DFT results

When Rb<sub>4</sub>K<sub>2</sub>Fe<sub>2</sub>O<sub>5</sub> in #8 is calculated with DFT-r2SCAN, the largest on-site spin moment is 3.253 μ_B. We ran mTASK on the point defect Ru<sub>Ta</sub> (site 1 of 2) in triclinic BiTaO<sub>4</sub> (site fraction 1/4) (remark: doubtful: differences from other cells or methods may come from unequal k-meshes, smearings or other settings) and found that its largest on-site spin moment is 2.105 μ_B. We ran DFT-r2SCAN on a (001) film of EuVO<sub>4</sub> (ca. 11 Å thick) and found that its largest on-site spin moment is 6.046 μ_B. We ran DD-r²SCANH on a neutral H interstitial in BaUSi2O8 in Cmcm (24-atom cell) (remark: doubtful: differences from other cells or methods may come from unequal k-meshes, smearings or other settings) and found that its largest on-site spin moment is 0.683 μ_B. We ran DFT-HSE06 on KReBr<sub>6</sub> in #148 and found that its largest on-site spin moment is 1.801 μ_B. We ran optB88-vdW on Cs<sub>2</sub>NaMnH<sub>6</sub> in #164 and found that its largest on-site spin moment is 2.028 μ_B. We ran DFT (LDA) on ZrMnGe<sub>2</sub> in #129 (remark: doubtful: the result may owe much to the strain of another method's geometry) and found that its largest on-site spin moment is 2.572 μ_B. We ran PBEsol+SOC on the (110) surface of PuIn in P4/mmm (11.0 Å film) (remark: doubtful: the cells may be in different spin or electronic states, so their differences needn't come from the stated change) and found that its largest on-site spin moment is 5.091 μ_B and its highest atom-resolved orbital moment m<sub>L</sub> in absolute value is 2.579 μ_B. When Rb<sub>2</sub>NiF<sub>5</sub> in #123 is calculated with DFT (LDA) (remark: doubtful: the k-mesh, or the interpolation on it, may be too coarse), the largest on-site spin moment is 0.103 μ_B. When the (001) surface of Ti<sub>2</sub>IrO<sub>5</sub> in #12 (t<sub>film</sub> = 9.7 Å) is calculated with DFT-r2SCAN, the largest on-site spin moment is 0.592 μ_B. We ran r²SCAN+rVV10 on TaMnPt2 in P4/mmm and found that its largest on-site spin moment is 3.090 μ_B. We ran DFT-PBEsol on KCeSiS4 in P21 and found that its largest on-site spin moment is 0.955 μ_B. We ran SOGGA on TlCoBiCl<sub>6</sub> in #149 and found that its largest on-site spin moment is 2.503 μ_B. When the (010) surface of Cs<sub>2</sub>K<sub>2</sub>OsO<sub>4</sub> in #12 (t<sub>film</sub> = 6.4 Å) is calculated with DFT-r2SCAN, the largest on-site spin moment is 0.888 μ_B. We ran r²SCAN+D3(BJ)-ATM on the (110) surface of Cu2Ge3O8 in C2/m (9.7 Å film) (remark: not the ground state) and found that its largest on-site spin moment is 0.703 μ_B. When TaVMo<sub>2</sub>S<sub>6</sub>Se<sub>2</sub> in #6 is calculated with HSE06+D3(BJ), the largest on-site spin moment is 1.529 μ_B.